First-principles data

r²SCAN+rVV10 run on adsorbed C2H2 on hydroxylated anatase-TiO2(001), 4.7 terminal OH/nm², 0.78 intact molecules per nm² (remark: the real surface's reconstruction is left out; some Bader basins are ill defined) finished: net Bader charge on the adsorbate = 0.04 e
r²SCAN on r²SCAN+rVV10 geometries run on bare Mo(110), surface Mo atom (bonded to H and 10 Mo, and to 2 C and Ru of the adsorbate; 0.3 Å above the adsorbate-free surface's top heavy atom) beside intact adsorbed RuCpEt(CO)2, coverage 0.89 per nm² finished: Bader charge of Mo (ground state) = 0.49 e, Bader charge of Mo (with the core hole, counting its charge) = 0.03 e
rev-vdW-DF2 run on surface step Co(CH2CHCH2)* + H* → Co* + CH3CHCH2* on a CoSi(100) surface terminated by both Co and Si (remark: the saddle is only one stage's, and another may be higher; DFT didn't follow the whole path; the saddle is mainly another motion than the bond's breaking) finished: Co-C distance in the transition state (breaking bond) = 2.18 Å, C-H distance in the transition state (forming bond) = 1.15 Å, magnitude of the transition state's imaginary frequency (rigid slab) = 70 cm-1, net Bader charge on the adsorbate in the transition state = -0.03 e, zero-point correction to the forward barrier = 0.10 eV
LDA on r²SCAN+rVV10 geometries run on isolated slab with 6 metal-atom layers built from bulk non-polar Pbcn HfO2 in the (110) orientation, indexed with a = 4.9 Å, b = 5.7 Å, c = 5.2 Å, no adsorbates (remark: not checked against measurements) finished: surface energy (mean of both faces) = 1.6 J/m², energy relative to the bulk monoclinic (P21/c) phase = 515.6 meV per cation, energy of the crystal that it was cut from relative to the bulk monoclinic (P21/c) phase = 184.9 meV per cation, magnitude of the difference between its faces' vacuum levels = 0.00 eV
ωB97M-V//PBE0-D3(BJ) run on gas-phase reaction MoO2Cl2 + HF → MoO2FCl + HCl (remark: not checked against measurements) finished: reaction enthalpy at 298 K = -1.2 kJ/mol, Gibbs energy of reaction at 298 K and 1 bar = -4 kJ/mol, Gibbs energy of reaction at 500 K and 1 bar = -5 kJ/mol, Gibbs energy of reaction at 700 K and 1 bar = -7 kJ/mol
RPBE//rev-vdW-DF2 run on CH2CHCHCH/Ru(10-15) adsorption system (remark: the same calculation in rev-vdW-DF2 missed its lab check) finished: formation energy (against CH4(g) and H2(g)) = 4.23 eV
r²SCAN+rVV10 run on OH- and H-passivated Si(100)-2×1 with one of each per dimer, lined up on opposite sides of the dimer row, reaction O-H* + SiH2Cl2 → O-SiH2Cl* + HCl (first ligand exchange), lateral cell size 1.18 nm² finished: zero-point correction to the activation barrier (from the adsorbed state) = 0.00 eV, zero-point correction to the transition-state energy (relative to the separated reactants) = 0.04 eV, zero-point correction to the adsorption energy before reaction = 0.04 eV, zero-point correction to the reaction energy (from the separated reactants to the separated products) = -0.09 eV
HISS run on alpha-quartz SiO2 [P3221], interstitial Fe, net spin 3 μB at charge -1 and 2 μB at charge -2, in a metastable form at charge -2 (remark: one vibration describes it poorly; such barriers missed their lab check, and real ones can be far lower) finished: classical capture barrier from the configuration-coordinate curves (electron capture at charge -1) = 1.23 eV